DFT results

r2SCAN meta-GGA gives ZrAu3 (Pmmn) a density of states within about 0.2 eV of the Fermi level of 0.463 states/eV per atom. MVS gives NbRh2Zn (I4/mmm) a density of states within about 0.2 eV of the Fermi level of 0.378 states/eV per atom and a mean Fermi velocity of 5.539 10⁵ m/s. HSE06 hybrid DFT predicts that the (11-20) surface of Ti2GeN (R-3m) (7.5 Å film) has a density of states within about 0.2 eV of the Fermi level of 0.442 states/eV per atom. DFT (PBEsol) gives the (101) surface plane of MgTaN2 (I41/amd) (7.7 Å film) a density of states within about 0.2 eV of the Fermi level of 0.164 states/eV per atom. r2SCAN meta-GGA gives the (11-20) surface plane of SrPdP (P63/mmc) (6.1 Å film) a density of states within about 0.2 eV of the Fermi level of 0.866 states/eV per atom. r2SCAN+SOC predicts that LuZn2 (Imma) has a density of states within about 0.2 eV of the Fermi level of 0.454 states/eV per atom. DFT (PBEsol) predicts that the (110) surface plane of Mg3AuAg2 (P4/mmm) (9.3 Å film) (remark: doubtful) has a density of states within about 0.2 eV of the Fermi level of 0.309 states/eV per atom. DFT (PBEsol) gives Y5GaAl4 (P4/mmm) a density of states within about 0.2 eV of the Fermi level of 0.355 states/eV per atom. MS0 gives the (100) surface of Sr4Sn2Bi5 (P2/m) (16.0 Å film) (remark: doubtful) a density of states within about 0.2 eV of the Fermi level of 0.579 states/eV per atom. HISS gives IrCo2NiGa4 (R-3m) a density of states within about 0.2 eV of the Fermi level of 0.219 states/eV per atom, a spin polarisation near the Fermi level of 3.63 % and a largest spin moment on one atom of 1.653 μB. DFT (PBEsol) gives a slab model of the (110) surface of MgZrPd2 (about 9 Å thick, with Zn for the outermost Mg) (remark: doubtful) a density of states within about 0.2 eV of the Fermi level of 0.663 states/eV per atom. HSE12 gives the (110) surface of NbNiCuAl (F-43m) (4.2 Å film) a density of states within about 0.2 eV of the Fermi level of 0.508 states/eV per atom. GAM gives the (110) surface plane of RhAu2Zn3 (P4/mmm) (4.3 Å film) (remark: doubtful) a density of states within about 0.2 eV of the Fermi level of 0.540 states/eV per atom. HSE06 hybrid DFT predicts that the (100) surface plane of LaRhSn3 (I4mm) (9.5 Å film) has a density of states within about 0.2 eV of the Fermi level of 0.384 states/eV per atom. r2SCAN meta-GGA gives the (10-10) surface plane of MgIn2As2 (P63/mmc) (10.5 Å film) (remark: doubtful) a density of states within about 0.2 eV of the Fermi level of 0.584 states/eV per atom. r2SCAN meta-GGA gives the (100) surface plane of BaCoSi (P4/nmm) (9.7 Å film) a density of states within about 0.2 eV of the Fermi level of 0.626 states/eV per atom, a spin polarisation near the Fermi level of 4.58 % and a largest spin moment on one atom of 0.075 μB. HISS gives the (10-11) surface plane of Ni3Sn2 (R-3m) (13.2 Å film) a density of states within about 0.2 eV of the Fermi level of 0.427 states/eV per atom. BEEF-vdW gives the (001) surface plane of CoNi2Se4 (C2/m) (10.6 Å film) a density of states within about 0.2 eV of the Fermi level of 0.863 states/eV per atom. vdW-DF-cx gives a slab model of the (110) surface of ZrAg4 (about 14 Å thick ({210} on the underlying cubic axes), with Zn for the outermost Ag) a density of states within about 0.2 eV of the Fermi level of 0.347 states/eV per atom. WC predicts that the (100) surface of SrAuCuSi2 (I-4m2) (8.5 Å film) has a density of states within about 0.2 eV of the Fermi level of 0.375 states/eV per atom. DFT (PBEsol) gives a slab model of the (100) surface of IrB (about 8 Å thick, with Pt for the outermost Ir) a density of states within about 0.2 eV of the Fermi level of 0.358 states/eV per atom. HSE06 hybrid DFT predicts that a slab model of the (100) surface of Ca2Au2Al (about 15 Å thick (on the ordered crystal's own axes), with Cu for the outermost Au) has a density of states within about 0.2 eV of the Fermi level of 0.418 states/eV per atom. r2SCAN meta-GGA gives the (001) surface plane of Sc4BBi2 (I4/mmm) (22.4 Å film) a density of states within about 0.2 eV of the Fermi level of 0.722 states/eV per atom. r2SCAN meta-GGA predicts that the (11-20) surface plane of WC-type RuB (5.7 Å film) has a density of states within about 0.2 eV of the Fermi level of 0.532 states/eV per atom. r2SCAN meta-GGA gives the (010) surface plane of In2Sn5 (Immm) (11.2 Å film) (remark: doubtful) a density of states within about 0.2 eV of the Fermi level of 0.458 states/eV per atom. HSE06 hybrid DFT gives Mg3Sc4Hf (P4/mmm) a density of states within about 0.2 eV of the Fermi level of 0.585 states/eV per atom. DFT-LDA gives BaRh2GeP (I4mm) a density of states within about 0.2 eV of the Fermi level of 0.432 states/eV per atom. r2SCAN meta-GGA gives V4W5 (I4/mmm) a density of states within about 0.2 eV of the Fermi level of 0.749 states/eV per atom. r2SCAN meta-GGA predicts that Zr2Ti2N3 (C2/m) has a density of states within about 0.2 eV of the Fermi level of 0.461 states/eV per atom. HSE06 hybrid DFT gives the (100) surface plane of SrMgAg5 (I-4m2) (3.6 Å film) a density of states within about 0.2 eV of the Fermi level of 0.317 states/eV per atom. HSE06 hybrid DFT predicts that the (110) surface plane of B2 ScAu (9.5 Å film) has a density of states within about 0.2 eV of the Fermi level of 0.684 states/eV per atom. DFT (PBEsol) gives the (101) surface plane of MoSi2-type Au2Al (15.6 Å film) a density of states within about 0.2 eV of the Fermi level of 0.236 states/eV per atom.